Crystal, Space group, Theory, Compression modulus [GPa]
Al4Ni3, R-3m, PET-OMat-S (machine-learned potential), 123
SnSeS, Imma, PBE, 34
As3P, R-3m, rev-vdW-DF2, 50
Cu4Ni, C2/m, MACE-MPA-0 (machine-learned potential), 141